DFT results

HSE06 predicts that the (010) surface of CaCuMg (space group P2<sub>1</sub>/c) (slab thickness = 8.5 Å) has a calculated VBM–CBM gap of 0.00 eV.
PBEsol gives the (010) surface of CuNbSn (space group Pnma) (slab thickness = 7.8 Å) a WF of 4.28 eV.
HSE06 predicts that a Cd<sub>In</sub> center in AlInN<sub>6</sub>Sc<sub>4</sub> (space group P3m1) (on 1 of 4 sublattice sites) has a calculated largest gap near E<sub>F</sub> of 1.520 eV and a calculated energy separation between the highest filled and lowest empty states of 0.000 eV.
SOGGA11 predicts that BaAlGaO4 (space group P63) has an effective mass of electrons of 0.48 m_0.
PBEsol predicts that Ir<sub>3</sub>La<sub>7</sub> (space group P6<sub>3</sub>mc) has a density of states within about 0.4 eV of the Fermi energy of 1.046 states/eV per atom.
PBEsol predicts that the (110) surface of F<sub>6</sub>PdTl<sub>2</sub> (space group Fm-3m) (slab thickness = 9.0 Å) has a surface energy of 0.12 J m-2.
PET-OMat-S (machine-learned potential) gives AlGa<sub>2</sub>P<sub>3</sub>Si<sub>3</sub> (space group Cm) a V/N of 20.8 Å³ per atom.
PBEsol predicts that C substituting for N (site 1 of 4) in GaAl4BN6 (space group P3) (1 in 18) has a total spin magnetic moment of the cell of 1 Bohr magnetons and a largest local magnetic moment (spin contribution) of 0.304 Bohr magnetons.
HSE06 predicts that Br<sub>3</sub>ClCs<sub>4</sub>I<sub>4</sub>Sn<sub>2</sub> (space group C2/m) has an average distance from Cl to its 2 nearest neighbors of 2.801 Å and an average distance from Br to its 2 nearest neighbors of 2.934 Å.
r2SCAN predicts that the (110) surface of AuBiSn (space group F-43m) (slab thickness = 9.7 Å) (remark: doubtful: the k-mesh, or the interpolation on it, may be too coarse) has a WF of 4.31 eV.
PBEsol predicts that a Sr<sub>K</sub> center in As<sub>2</sub>K<sub>2</sub>OSc<sub>2</sub> (space group I4/mmm) (on 1 of 10 sublattice sites) has an energy of substitution of -1.27 eV.
r2SCAN predicts that AuNi (space group P4/nmm) (remark: doubtful) has a degree of spin polarisation around E<sub>F</sub> of -56.15 %.
HSE06 predicts that Au substituting for Hg in MgHgZnS3 (space group C2) (1 in 5) has a calculated largest gap near E<sub>F</sub> of 1.232 eV, a calculated energy separation between the highest filled and lowest empty states of 0.802 eV, a total spin magnetic moment of the cell of 1 Bohr magnetons and a largest local magnetic moment (spin contribution) of 0.311 Bohr magnetons.
r2SCAN gives the (110) surface of Hf<sub>3</sub>InZn<sub>2</sub> (space group P4/mmm) (slab thickness = 8.5 Å) a WF of 3.96 eV.
MS0 gives a Ca<sub>Ba</sub> center (4-fold site) in Ba<sub>3</sub>Sb<sub>3</sub>Y (space group C2/c) (on 1 of 12 sublattice sites) (remark: doubtful: it includes the strain energy of another functional's geometry) an energy of substitution of 0.43 eV.
PBEsol predicts that a Pt<sub>Si</sub><sup>0</sup> center in LaPt<sub>2</sub>SiZn (space group P4/nmm) (30-atom host supercell) has a density of states within about 0.4 eV of the Fermi energy of 0.607 states/eV per atom.
PET-MAD-S 1.6 (machine-learned potential) gives the (110) surface of Ru<sub>3</sub>ScTi<sub>2</sub> (space group P4/mmm) (slab thickness = 8.7 Å) a surface energy of 2.64 J m-2.
PBEsol+SOC predicts that GaMnNiRu (space group F-43m) has a density of states within about 0.2 eV of the Fermi energy of 0.624 states/eV per atom, a largest local magnetic moment (spin contribution) of 3.161 Bohr magnetons and a magnitude of the largest atomic orbital magnetic moment of 0.032 Bohr magnetons.
HSE06 predicts that Cl substituting for N in Ba2CoAgN (space group P4/mmm) (1 in 6) has an energy of substitution of -1.24 eV.
SevenNet-0 (machine-learned potential) gives a V<sub>Si</sub><sup>0</sup> center in ordered Si<sub>0.5</sub>Sn<sub>0.5</sub> (space group Fmmm) (supercell size: 32 atoms, chemical potential limit: Sn-rich) a formation energy E<sub>f</sub> of 0.71 eV.
HSE12s gives a V<sub>La</sub><sup>0</sup> center (next to 3 P and 3 Te) in La<sub>8</sub>NP<sub>3</sub>Te<sub>4</sub> (space group R-3m) (32-atom host supercell) a density of states within about 0.4 eV of the Fermi energy of 0.295 states/eV per atom.
rMS-RPBEl gives the (001) surface of silver selenate (space group Fddd) (slab thickness = 15.7 Å) (remark: doubtful: it includes the strain energy of another functional's geometry) a surface energy of 0.15 J m-2.
HSE06 gives the (11-20) surface of NiAs-type magnesium telluride (space group P6<sub>3</sub>/mmc) (slab thickness = 12.5 Å) a surface energy of 0.33 J m-2.
LAK predicts that a V<sub>Mg</sub><sup>0</sup> center in Li<sub>2</sub>MgSi (space group F-43m) (64-atom host supercell) (remark: doubtful: the moment doesn't fit the electron count, so bands are partly filled on this k-mesh) has a total spin magnetic moment of the cell of 1.75 Bohr magnetons and a largest local magnetic moment (spin contribution) of 0.053 Bohr magnetons.